DFT results

Within PBEsol ΔSCF on HSE06 geometries, an N atom (bonded to 4 Ga at 1.92 to 1.95 Å; 1.7 Å into the GaN from the interface) in a stack of GaN(1-100)–SiO2 interface structure (remark: atoms' shifts narrowly missed their lab check; one small model of the interface) is found to have a N 1s core-level shift with respect to the mean binding energy in the GaN interior of 0.00 eV, a N 1s core-level shift in the initial-state approximation, referenced to the mean line inside the GaN of -0.14 eV and a final-state part of the N 1s CLS (vs. GaN interior mean) of 0.14 eV.
Within r²SCAN, a Zn atom (bonded to 4 O; 2.83 Å from the defect) at interstitial H (charge +1; as a hydroxyl; nearest metals In at 2.5 Å, Zn at 2.6 Å, Zn at 2.8 Å, Ga at 2.9 Å and Zn at 3.2 Å) in low-density a-InGaZnO4 model with ρ = 5.53 g·cm⁻³ (remark: such values missed their lab check; a learned potential made the glass) is found to have a QCC C_Q for Zn-67 of -19.7 MHz and a quadrupolar asymmetry of 0.25.
The reaction H* + H* → H2(g) (recombinative desorption) at neighbouring atoms of two dimers in one row (Si-H and Si-H) on H-terminated Si(001)-(2×1) with a single Sn atom as the dimer partner of the first atom (2.36 nm² cell) was studied in RPBE//r2SCAN+rVV10 (remark: r2SCAN+rVV10 missed its lab check on barriers), where its activation energy E_a equals 2.14 eV, its backward barrier from the adsorbed products equals 0.02 eV and its overall barrier height, largest energy difference between any state and a later, higher one, counting desorption equals 2.14 eV.
LaYO3 perovskite (stress-free, space group Pnma, pseudocubic axes a ≤ b ≤ c, single domain at 0 K and fixed strain) was studied in GGA-PBEsol (remark: not checked against measurements), where its effective dielectric constant along the c axis over a ±1 MV/cm field range equals 70.4, its induced polarization along c at 1 MV/cm equals 6.14 μC cm⁻² and its dielectric energy density at an applied field of 1 MV/cm in the c direction equals 3.22 J/cm³.
The reaction Si-F + HBr → Si-Br + HF of one molecule with one Si-F bond in fluorosilicate glass (SiOF) with 7 atomic percent fluorine (model composition Si36F8O68) (at one 1.58 Å bond picked as typical, with the attacked Si bonded to F at 1.58, O at 1.60, O at 1.62 and O at 1.62 Å, and the leaving F to 1 Si) was studied in r2SCAN+rVV10 (remark: barely checked against measurements; the glass is a bond-switching model; probably about 0.2 eV too low, to judge by coupled cluster on molecules), where its barrier height ΔE‡ relative to the infinitely separated molecule and glass equals 1.62 eV and its barrier height from the molecule's lowest-energy configuration adjacent to the bond equals 2.04 eV.
A Zn atom (neighbours O at 1.94, 1.97 and 1.99 Å; H at 1.70 Å; nearest metal In at 2.97 Å; 1.7 Å from the defect) at an O vacancy holding one H (charge +1; as H on metal; the missing O was bonded to 1 In, 1 Ga and 2 Zn; nearest metals Zn at 1.8 Å, Zn at 2.1 Å, In at 2.5 Å, Ga at 2.9 Å and Zn at 3.4 Å) in amorphous oxide with a metal composition of In:Ga:Zn = 4:2:3 was studied in r2SCAN ΔSCF (remark: not checked against measurements; a learned potential made the glass; without the cell's charged background, about 0.2 eV higher per unit of positive charge), where its Zn 2p XPS binding energy shift vs. the mean over Zn atoms in the defect-free film equals 0.29 eV.
Cu impurity at the Σ7 (321)[-111] symmetric tilt grain boundary of face-centered cubic Rh (substituting for Rh 0.5 Å from the boundary plane, one solute atom per 0.81 nm²) was studied in r²SCAN (remark: this method missed its lab check), where its energy change on moving the solute from a substitutional site in bulk Rh to the segregation site equals -0.19 eV.
Mo on Al's site paired with one Al vacancy in AlMo3 in Pm-3n was studied in r²SCAN (remark: not checked against measurements), where its migration volume ΔV_m equals 5.0 Å3, its harmonic transition state theory (hTST) attempt frequency equals 900 THz and its magnitude of the imaginary frequency at the saddle point equals 3.3 THz.
monoclinic P21/c HfO2 with 9.38% cation-site Be doping and 4.69% of O sites vacant for charge compensation (stress-free, one quasi-random Hf29Be3O61 cell) was studied in r2SCAN+rVV10, where its density ρ equals 9.386 g/cm³ and its effective phonon frequency of the polar modes equals 355 cm⁻¹.
Ca_Sn in SnZn2O4 in P4_122 was studied in HSE, where its Ca–O nearest-neighbour bond length for charge +2 equals 2.14 Å, its off-center distance of the Ca dopant, charge state +2 equals 0.30 Å, its Ca–O nearest-neighbour bond length for charge +1 equals 2.17 Å, its off-center distance of the Ca dopant, charge state +1 equals 0.28 Å, its Ca–O nearest-neighbour bond length for charge 0 equals 2.19 Å and its off-center distance of the Ca dopant, charge state 0 equals 0.26 Å.
Within LDA, Gd-substituted polar orthorhombic Hf0.5Zr0.5O2 with Gd on 12.5% of cation sites and 3.12% of the O sites vacant to compensate it ((001) film at -2% biaxial strain, one quasi-random Hf14Zr14Gd4O62 cell, single domain, axis 1 the long one and 3 along the polarization as counted from fluorite) (remark: not checked against measurements) is found to have a stiffness matrix element C11 of 386 GPa, a stiffness matrix element C22 of 397 GPa, a stiffness matrix element C33 of 424 GPa, a stiffness matrix element C23 of 162 GPa, a stiffness matrix element C13 of 152 GPa and a stiffness matrix element C12 of 206 GPa.
Within LC-ωPBE-D3(BJ)/SMD//B3LYP-D4 with no outer waters, the aqueous conversion of [Cu(C3H2O4)(H2O)2]⁻ (T-shaped, singlet, ligand bound by 1 carboxyl O) to [Cu(C3H2O4)(H2O)]⁻ (T-shaped, singlet, ligand bound by 2 carboxyl O) (balanced by liquid water; ligand, in any protonation state: malonate) (remark: not checked against measurements) is found to have a standard free energy change ΔG° at 25 °C of -16.1 kJ mol⁻¹.
Os2BaP2 in I4/mmm (r2SCAN structure) was studied in r²SCAN, where its resistivity–mean free path product for transport along a, constant-λ approximation equals 18.7 ×10⁻¹⁶ Ω m², its ρλ along the c axis at constant λ equals 48.0 ×10⁻¹⁶ Ω m² and its product of bulk resistivity and electron mean free path ρ_0λ (constant λ, conductivity averaged over directions) equals 23.4 ×10⁻¹⁶ Ω m².
Ta5N6 in P6_3/mcm (r2SCAN structure) was studied in r2SCAN + Boltzmann transport with a constant mean free path (remark: this method missed its lab check; a component's sign depends on the scattering that is assumed), where its low-field ordinary Hall constant at 295 K for a field applied along the a direction (positive if hole-like) equals -7.23 ×10⁻¹⁰ m³/C, its initial slope dρ_H/dB of the ordinary Hall resistivity at 295 K for B ∥ c (negative if electron-like) equals 2.41 ×10⁻¹⁰ m³/C and its direction-averaged ordinary low-field Hall coefficient R_H at 295 K (negative for electrons) equals -4.01 ×10⁻¹⁰ m³/C.
Within ωB97X-D3(BJ), the activated complex in the gas-phase reaction between CH3CH2OH and SiCl(OSiH3)3 yielding HCl and Si(OSiH3)3(OCH2CH3) (singlet path; second reactant: a molecular model of a chloride; surface modeled: silica) is found to have an unsigned imaginary frequency ν_i of 52 cm⁻¹ and a Hirshfeld group charge Q of the atoms originating from the first reactant of 0.32 e.
Within r2SCAN-D4/SMD//B3LYP-D4, Si-Si bond cleavage in SiH2F-SiH3 (a cluster model of silicon) by OH⁻ in aqueous solution (3 further explicit waters, etchant at 1 mol/L, associative path) (remark: this method missed its lab check; in ωB97M-V/SMD it lies below a neighboring minimum, so is no barrier from that side) is found to have a Gibbs free energy change at 25 °C from the isolated reactants to the third transition state (transfer of hydrogen) of -15.4 kJ mol⁻¹.
an O vacancy with added H near the interface of amorphous HfO2 on amorphous In2O3 (6.5 Å into the amorphous In2O3 from interface 1) was studied in HSE (remark: one site in one model; a lower structure may be missing; the passivant doesn't stay bonded at the defect; a nearby site is lower; a lower state of another sort isn't counted; its depth differs with its charge; not checked against measurements), where its E_b (positive if bound) vs. interstitial H 4.9 Å into amorphous In2O3, E_F at the valence band maximum of amorphous In2O3 equals -0.03 eV, its binding energy (positive if bound) relative to interstitial H 4.9 Å into the amorphous In2O3, Fermi level at mid-gap of amorphous In2O3 equals -0.03 eV and its binding energy (positive if bound) relative to interstitial H 4.9 Å into the amorphous In2O3, Fermi level at the CBM of amorphous In2O3 equals -0.03 eV.
Within r2SCAN+rVV10, the reaction Si-Si + HF → Si-F + H-Si of one molecule with one Si-Si bond in silicon-rich amorphous SiN:H containing 13 at.% hydrogen (modeled as Si52N56H16) (at one 2.33 Å bond picked as typical, with the attacked Si bonded to 3 N and 1 Si, and the leaving Si to 2 N and 2 Si at angles of 102°, 111° and 134° to the bond, with the molecule beside it, before it reacts) (remark: the glass is a bond-switching model) is found to have a Bader charge on the attacked Si atom of 2.47 e, an AIM charge on the departing silicon atom of 1.44 e, a Bader charge q of the F from the incoming molecule of -0.82 e and a Bader charge q(H) of the transferred atom of 0.74 e.
Within HSE06 (relaxed in HSE06), F_O in amorphous In-Ga-Zn-O (In:Ga:Zn = 3:2:1) (at an O site originally bonded to Ga at 1.91 Å, In at 2.17 Å, In at 2.21 Å, Zn at 2.24 Å, Fermi level at the conduction band minimum, against ½F2 and ½O2) (remark: a learned potential made the glass; not checked against measurements; one site in one model) is found to have a charged-state formation energy (q = +1) of -1.06 eV and a charged-state formation energy (q = -1) of 0.82 eV.
substitutional La on the Hf site with a paired O vacancy at the 180° domain boundary on the (010) plane in polar Pca2₁ HfO2 (with the tetragonal pattern reversed and the polar layers in register, which is locally Pbca, charge +1, defect at (0, 0, 0) and (0.25, -0.25, 0.25) of the non-polar parent's cell, 3-fold O site, one defect per 53 Å² of wall) was studied in r2SCAN on r2SCAN+rVV10 geometries (remark: not checked against measurements; the defect's form is only metastable; uncorrected for its images' field, which can attract the wall), where its defect–domain-wall binding energy (positive = attractive) equals 0.068 eV and its absolute energy difference between the two domains equals 0.001 eV.
An In atom (with a share of the trapped electrons; neighbours O at 2.05, 2.10 and 2.23 Å; nearest metal In at 2.82 Å; 4.08 Å from the defect) at an O vacancy holding one H (charge -1; as H on metal; the missing O was bonded to 3 In and 1 Zn; nearest metals Zn at 1.7 Å, In at 2.1 Å, In at 2.4 Å, In at 2.5 Å and In at 3.5 Å) in amorphous oxide with a metal composition of In:Ga:Zn = 3:1:2 was studied in HSE06 on r2SCAN geometries (remark: such values missed their lab check, which had only other elements; a learned potential made the glass; it may ionize in a larger cell; metals trap two of the electrons, and in HSE06 such forms are almost never as stable as charge +1; the sign means little, as η is near 1), where its ¹¹⁵In C_Q equals -324 MHz and its quadrupolar asymmetry equals 0.86.
Within ωB97M-V//ωB97X-D3(BJ), gaseous Cu(SMe2) (name: (dimethyl sulfide)copper) (remark: not checked against measurements) is found to have an IP_ad of 5.53 eV.
The initial uptake of methylsilane with no inhibitor on bare Si0.5Ge0.5(100), with buckled dimers (p(2×2)) versus amorphous SiO2 with 4.1 OH per nm² (precursor at 10 Pa) was studied in transition-state theory on r2SCAN+rVV10 (no better than guessing on published processes) (remark: this method missed its lab check on sticking probabilities; first steps on ideal surfaces, not a film's selectivity; one patch of a glass that a learned potential made; the slab has a lower form; this approach missed its lab check on selectivity), where its log10 of the uptake rate on bare SiGe over that on SiO2 (400 °C) equals 9.0.
Si (Fd-3m) with Sb on 0.463% of the Si sites (2.3×10²⁰ cm⁻³) (periodic array of neutral dopants, at the undoped r2SCAN lattice, no spin-orbit coupling) was studied in r²SCAN (remark: the same calculation in HSE06 missed its lab check), where its calculated Δ(E_C − E_V) on doping for the host-like band edges equals -0.010 eV.